Computed values

AuLaSrTe2Se (Cmcm, No. 63) was studied in r2SCAN+SOC (remark: The undoped crystal's own electrons and holes change the coefficient by 10 μV/K or more up to 10¹⁸ per cm³ at 900 K, and the second set's often at heavier doping and lower temperature too. Those values hang on the gap, and on giving electrons and holes the same relaxation time. r2SCAN usually makes a gap too narrow. HSE06 gives these bands a gap of 1.34 eV), where its intrinsic a-axis thermopower at 600 K equals -234 μV K⁻¹, its intrinsic a-axis thermopower at 900 K equals -209 μV K⁻¹, its undoped thermopower at 600 K with ∇T along b equals 22 μV K⁻¹, its undoped thermopower at 900 K with ∇T along b equals 112 μV K⁻¹, its thermopower S (undoped, c direction, 600 K) equals -370 μV K⁻¹ and its thermopower S (undoped, c direction, 900 K) equals -278 μV K⁻¹.